Compound  Symmetry  System  Functional  Remark  Work function [eV]  expt.
GeBiGaTe4  R3m  sheet, 2 layers  r2SCAN+rVV10  doubtful  4.75  -
As2 Ti1 Zr1(11-20)  P-3m1, trigonal  5.5 Å thick  SG4  -  4.00  -
Ca1 Pb1 Zn1  -  (10-10)-oriented slab, ~12 Å thick, outermost Zn replaced by In  HSE06 hybrid DFT  doubtful  4.47  -
Nb1 Pd8 Ti2(100)  C2/m, monoclinic  13.2 Å thick  r2SCAN+rVV10  -  3.79  -
Ba1 In1 Sr1  -  (110)-oriented slab, ~14 Å thick, outermost Ba replaced by Ca  HSE06 hybrid DFT  -  2.81  -
Au1 C2 Si1 V4(11-20)  P-6m2, hexagonal  5.8 Å thick  HSE06 hybrid DFT  -  4.09  -
Ba2 Zn1(101)  I4/mcm, tetragonal  13.7 Å thick  GGA-PBEsol  -  2.49  -
LaScTiIr2  I-4m2  (100) surface, 4.3 Å film  r2SCAN meta-GGA  -  3.01  -
Au1 In1 Sc1(11-20)  P-6m2, hexagonal  9.3 Å thick  HSE06 hybrid DFT  -  4.46  -
CuSn2  Pnma  (100) surface, 8.0 Å film  r2SCAN meta-GGA  -  4.26  -
Eu1 Hg1(110)  Pm-3m, cubic  13.4 Å thick  HSE06 hybrid DFT  -  2.90  -
Mo1 Ru2(0001)  P63/mmc, hexagonal  13.0 Å thick  HSEsol  -  4.61  -
Ag2 Sb1 Se1 Te2(010)  Cmc21, orthorhombic  10.8 Å thick  DFT-LDA  -  4.95  -
Nb6Mo5Ge  Immm  (001) surface, 6.8 Å film  HSE03  -  4.86  -
Pt1 Sn1 Te1(100)  Pca21, orthorhombic  13.0 Å thick  r2SCAN meta-GGA  -  4.67  -
RuIr4  I4/m  (110) surface, 12.8 Å film  HSE06 hybrid DFT  -  5.03  -
UReB4  Cmmm  (010) surface, 13.9 Å film  r2SCAN meta-GGA  -  3.09  -
Nb3B2  P4/mbm  (101) surface, 8.7 Å film  HISS  -  3.74  Nb3B2 (P4/mbm): work function 3.3 eV (thermionic emission)
Al4 Rh5 Zr1  -  (101)-oriented slab, ≈9-Å-thick layer with the outermost Al substituted by Mg, indices in the ordered crystal's lattice basis  HSE06 hybrid DFT  -  3.51  -
Al4 Ir2 Ni1 Ru1(110)  P4mm, tetragonal  8.4 Å thick  BLYP  -  4.32  -
Au2 Hf1 Zn1(110)  Fm-3m, cubic  9.2 Å thick  DFT-LDA  -  4.44  -
Ir1 Rh1 W1(010)  P21/m, monoclinic  6.5 Å thick  GGA-PBEsol  -  5.10  -
As1 Ba1 Ge1(11-20)  P-6m2, hexagonal  4.6 Å thick  r2SCAN+SOC  -  3.07  -
As1 Sn1  -  (110)-oriented slab, ~12 Å thick, outermost Sn replaced by Si  GGA-PBEsol  -  4.90  -
ZrNi2Cu  I4/mmm  (100) surface, 5.7 Å film  GGA-PBEsol  -  4.05  -
Ca1 Sr3 Zn2(110)  P4mm, tetragonal  10.9 Å thick  r2SCAN+SOC  -  2.75  -
Ag2 Al2 Sr1(100)  I4/mmm, tetragonal  8.7 Å thick  r2SCAN meta-GGA  -  3.52  -
Hf1 Sc4 Y1(110)  Amm2, orthorhombic  8.3 Å thick  WC  -  3.19  -
P4 W1(001)  C2/c, monoclinic  8.1 Å thick  HSE06 hybrid DFT  -  4.93  -
RuSn  Pm-3m  (110) surface, 13.6 Å film  GGA-PBEsol  doubtful  4.67  -
Ca1 Ga4(100)  I4/mmm, tetragonal  6.5 Å thick  HSE06 hybrid DFT  -  4.13  -
Au5 In2(001)  C2/c, monoclinic  11.3 Å thick  AM05  -  4.25  -